The reaction 2 As (top layer) → As2(g) + a dimer vacancy (desorption of a group V dimer) at the two atoms of one dimer (bare As and bare As) on clean GaAs(001)-c(4×4)β (the dimer is the middle one of its block, 1.28 nm² cell) was studied in RPBE//r2SCAN+rVV10 (remark: not checked against measurements; for the first to leave a perfect terrace), where its reaction energy (to the separated products) equals 3.61 eV.
Within r2SCAN+rVV10, the reaction Si-O + H2O → Si-OH + H-O of one molecule with one Si-O bond in F-doped silicon oxide (SiOF) with 7 at.% F (amorphous Si<sub>36</sub>F<sub>8</sub>O<sub>68</sub> model) (at one 1.62 Å bond picked as typical, with the attacked Si bonded to 4 O, and the leaving O to 2 Si at an angle of 150° to the bond, before the molecule comes) (remark: the glass is a bond-switching model) is found to have a Bader charge of the attacked Si of 3.28 e and a Bader charge of the leaving O of -1.64 e.
Within r2SCAN, an O atom (bonded to 2 Ga and 1 Zn; 3.64 Å from the defect) at interstitial H (charge -1; as H on metal; nearest metals Zn at 1.7 Å, Ga at 1.9 Å, Ga at 2.5 Å, Ga at 2.8 Å and Zn at 3.1 Å) in amorphous InGaZnO_x (In/Ga/Zn molar ratio 1/2/1) (remark: not checked against measurements; a learned potential made the glass; usually not the lowest form at this charge; includes a lasting rearrangement of the glass; without the cell's charged background, about 0.2 eV higher per unit of positive charge; with the core hole its sign may differ) is found to have an initial-state O 1s binding-energy shift (relative to its element's mean in the defect-free film) of -0.19 eV and an initial-state O 1s binding-energy shift (relative to the same atom without the defect) of -0.02 eV.
outward H diffusion at Si-terminated C54 TiSi<sub>2</sub>(111) (axes a < b < c, 1.5 H atoms/nm², from its most stable site 2.15 to 4.3 Å deep to that up to 2.15 Å deep, no tunneling) was studied in BEEF-vdW + harmonic transition-state theory on rescaled rev-vdW-DF2 geometries and vibrations (remark: not checked against measurements; the clean surface is partly reconstructed), where its log10 of the rate constant in s⁻¹ (200 °C) equals 9.4, its log10 of the rate constant in s⁻¹ (300 °C) equals 10.1 and its log10 of the rate constant in s⁻¹ (400 °C) equals 10.6.
Within r2SCAN+rVV10, the reaction O-H* + MoO2Cl2 → O-MoO2Cl* + HCl at a full inhibitor layer of aniline (bound by aniline + OH* → C6H6N* + H2O; 4.2 per nm²) on amorphous HfO<sub>2</sub> with 6.7 OH per 100 Å² of surface (1.19 nm² cell) (remark: not checked against measurements; an unconfirmed saddle; one patch of a glass that a learned potential made) is found to have a transition-state energy (relative to the separated reactants) of 0.05 eV, an activation barrier (from the adsorbed state) of 0.57 eV and a shift of the transition-state energy by the inhibitor (inhibited less uninhibited surface, each at its best site) of 1.17 eV.
Within PBEsol, monoclinic Hf<sub>0.5</sub>Zr<sub>0.5</sub>O<sub>2</sub> (P21/c) alloyed with C at 3.12% of the metal sites (stress-free, one quasi-random Zr16Hf15CO64 cell) (remark: not checked against measurements) is found to have a shortest edge of the pseudocubic cell of 5.131 Å, a middle edge of the pseudocubic cell of 5.176 Å and a longest edge of the pseudocubic cell of 5.298 Å.
Sr interstitial in carbon-doped oxide (SiCOH) with CH3:Si = 2:3 (Fermi level at mid-gap) was studied in PBEsol on r2SCAN geometries (remark: not checked against measurements; the glass is a bond-switching model), where its most stable charge state equals 2 e.
Mo<sub>3</sub>B<sub>2</sub> (#127) was studied in r2SCAN (remark: not checked against measurements), where its share of the projected density of states at the Fermi level (Mo s orbitals) equals 1 %, its share of the projected density of states at the Fermi level (Mo p orbitals) equals 1 %, its share of the projected density of states at the Fermi level (Mo d orbitals) equals 89 %, its share of the projected density of states at the Fermi level (B s orbitals) equals 1 % and its share of the projected density of states at the Fermi level (B p orbitals) equals 8 %.
Within binary-encounter-Bethe (BEB) theory on Hartree-Fock orbitals with an ωB97M-V threshold, gaseous GaBrI (name: bromoiodogallium) (remark: not checked against measurements) is found to have a total electron-impact ionization cross section at 70 eV of 12.0 Å², a total electron-impact ionization cross section at 100 eV of 11.1 Å², a total electron-impact ionization cross section at 200 eV of 8.35 Å², a total electron-impact ionization cross section at 500 eV of 4.82 Å² and a total electron-impact ionization cross section at 1000 eV of 2.94 Å².
a 3-atom platinum nucleus on the clean AlN(10-10) surface (lowest heaped or upright form) was studied in r2SCAN+rVV10, where its shortest Pt-Pt distance within the cluster equals 2.42 Å, its shortest distance to a surface N atom equals 2.07 Å, its net Bader charge on the cluster equals -0.85 e, its net Hirshfeld spin moment on the cluster equals 1.7 μB and its adhesion energy against the free cluster frozen in this shape (positive if bound) equals 7.30 eV.
The As<sub>O</sub> defect in periclase (MgO) (charge +1, 2 unpaired electrons, no free-carrier scattering, 1e20 defects/cm³) was studied in PBEsol (partly with r2SCAN force constants) + T-matrix and Boltzmann transport (remark: the same calculation in r2SCAN missed its lab check on dopants that give free carriers; the defect's scattering is probably a little low; leaves out scattering by the defect's spin or reorientation), where its mean phonon-defect scattering rate from the force-constant change alone (2 THz) equals 1.4 ns⁻¹, its mean phonon-defect scattering rate from the force-constant change alone (3 THz) equals 8.5 ns⁻¹, its mean phonon-defect scattering rate from the force-constant change alone (4 THz) equals 36 ns⁻¹, its mean phonon-defect scattering rate from the force-constant change alone (6 THz) equals 290 ns⁻¹, its mean phonon-defect scattering rate from the force-constant change alone (8 THz) equals 200 ns⁻¹ and its mean phonon-defect scattering rate from the force-constant change alone (12 THz) equals 270 ns⁻¹.
Within LDA, GaN (wurtzite), Zn content 8.33% and Ti content 8.33% of cation sites ((0001) film at -2% biaxial strain, one quasi-random Ga40Zn4Ti4N48 cell) (remark: not checked against measurements) is found to have a longitudinal sound speed along c at open circuit of 8.12 km/s.
Within rev-vdW-DF2//r2SCAN+rVV10, the reaction NH2(surface) + 1/2 F2(g) → F(surface) + 1/2 N2(g) + H2(g) on β-Si<sub>3</sub>N<sub>4</sub>(0001) with 6.0 NH<sub>2</sub> and 6.0 NH per nm², after replacing 2.0 NH<sub>2</sub> per nm² by F (1.50 nm² cell) (remark: not checked against measurements) is found to have a mean reaction energy (from zero up to this coverage) of -2.87 eV.
Sn-doped Pbcn Hf<sub>0.5</sub>Zr<sub>0.5</sub>O<sub>2</sub> (18.8 cat.% Sn) (stress-free, one quasi-random Hf13Zr13Sn6O64 cell) was studied in HSE06 on r2SCAN+rVV10 geometries (remark: not checked against measurements), where its energy relative to the polar Pca21 phase equals -51.0 meV per formula unit.
An O atom (bonded to 1 In, 1 Ga and 2 Zn; 2.93 Å from the defect) at interstitial H (charge -1; as a hydroxyl; nearest metals Ga at 2.4 Å, Zn at 2.5 Å, In at 3.1 Å, Ga at 3.4 Å and Zn at 3.6 Å) in amorphous InGaZnO<sub>4</sub> with a low mass density of 5.53 g cm⁻³ was studied in HSE06 on r2SCAN geometries (remark: such values missed their lab check; a learned potential made the glass; metals trap two of the electrons, and in HSE06 such forms are almost never as stable as charge +1; includes a lasting rearrangement of the glass), where its quadrupole coupling C_Q of ¹⁷O equals -2.46 MHz.
dissociation of adsorbed H<sub>2</sub> into 2 adsorbed H atoms on Rh(111) at an O precoverage of 7.9 nm⁻² (1.01 nm² cell) was studied in rev-vdW-DF2 (remark: this method missed its lab check on clean surfaces' barriers; the layer rearranges into a higher form than its reference, and a lower one may exist; the search may have missed a lower arrangement of the layer; getting through the layer probably has a higher barrier), where its activation barrier from the adsorbed reactant equals 0.23 eV, its reverse activation barrier from the separately adsorbed products equals 0.56 eV and its energy of the transition state relative to the gas-phase reactant equals 0.16 eV.